First-principles data

Formula, Space group, Method, Result
Ni3Rh2Pt4, C2/m, DFT (r2SCAN), stiffness coefficient c11 340 GPa; stiffness coefficient c12 200 GPa; stiffness coefficient c13 179 GPa; stiffness coefficient c22 312 GPa; stiffness coefficient c23 194 GPa; stiffness coefficient c33 332 GPa
Mg3Rh2Pd, Cmmm, DFT (r2SCAN), stiffness coefficient c11 208 GPa; stiffness coefficient c12 64.0 GPa; stiffness coefficient c13 92.3 GPa; stiffness coefficient c22 208 GPa; stiffness coefficient c23 91.8 GPa; stiffness coefficient c33 175 GPa
CaAg2Al2, P4/nmm, DFT (r2SCAN), stiffness coefficient c11 90.6 GPa; stiffness coefficient c12 47.4 GPa; stiffness coefficient c13 66.3 GPa; stiffness coefficient c33 91.8 GPa; stiffness coefficient c44 29.0 GPa; stiffness coefficient c66 27.9 GPa
VP3O9 (vanadium(III) metaphosphate), Cc, r²SCAN+U, stiffness coefficient c46 4.0 GPa
scheelite thorium germanate, -, DFT (r2SCAN), stiffness coefficient c11 288 GPa; stiffness coefficient c12 165 GPa; stiffness coefficient c13 135 GPa; stiffness coefficient c33 263 GPa; stiffness coefficient c44 71.0 GPa; stiffness coefficient c66 91.4 GPa
YPdSi, Pmmn, DFT (r2SCAN), stiffness coefficient c44 51.3 GPa; stiffness coefficient c55 73.1 GPa; stiffness coefficient c66 53.4 GPa
La5Mg4Cu4, I4/m, DFT (r2SCAN), stiffness coefficient c11 58.2 GPa; stiffness coefficient c12 44.3 GPa; stiffness coefficient c13 36.1 GPa; stiffness coefficient c33 67.8 GPa; stiffness coefficient c44 20.7 GPa; stiffness coefficient c66 9.8 GPa
ScZr5Zn4, P4/mmm, DFT (r2SCAN), stiffness coefficient c11 147 GPa; stiffness coefficient c12 72.0 GPa; stiffness coefficient c13 86.5 GPa; stiffness coefficient c33 127 GPa; stiffness coefficient c44 71.6 GPa; stiffness coefficient c66 56.9 GPa
LaPt4Ga2Al, R-3m, DFT (r2SCAN), stiffness coefficient c11 240 GPa; stiffness coefficient c12 135 GPa; stiffness coefficient c13 97.3 GPa; stiffness coefficient c33 173 GPa; stiffness coefficient c44 54.4 GPa; stiffness coefficient c14 2.3 GPa
La4PtTeSe2, P2/m, r²SCAN+rVV10, stiffness coefficient c11 99.4 GPa; stiffness coefficient c12 42.6 GPa; stiffness coefficient c13 49.3 GPa; stiffness coefficient c22 111 GPa; stiffness coefficient c23 54.3 GPa; stiffness coefficient c33 94.5 GPa
Sr2Mg2Au, C2/c, DFT (r2SCAN), stiffness coefficient c44 16.8 GPa; stiffness coefficient c55 16.7 GPa; stiffness coefficient c66 4.5 GPa; stiffness coefficient c15 -9.6 GPa; stiffness coefficient c25 2.6 GPa; stiffness coefficient c35 -0.6 GPa
NaFeF3 (sodium iron trifluoride), Cmcm, r²SCAN+U, stiffness coefficient c11 122 GPa; stiffness coefficient c12 46.9 GPa; stiffness coefficient c13 34.9 GPa; stiffness coefficient c22 92.7 GPa; stiffness coefficient c23 50.1 GPa; stiffness coefficient c33 138 GPa
Sc4As3Se, Cmmm, DFT (r2SCAN), stiffness coefficient c44 51.0 GPa; stiffness coefficient c55 85.7 GPa; stiffness coefficient c66 51.2 GPa
La2NiSi, P21/m, DFT (r2SCAN), stiffness coefficient c11 64.2 GPa; stiffness coefficient c12 24.8 GPa; stiffness coefficient c13 41.1 GPa; stiffness coefficient c22 108 GPa; stiffness coefficient c23 33.5 GPa; stiffness coefficient c33 72.7 GPa
Li2Sn(OH)6·2H2O, P21/c, r²SCAN+rVV10, stiffness coefficient c46 2.5 GPa
MgNi2O4, Cm, r²SCAN+U, stiffness coefficient c46 22.9 GPa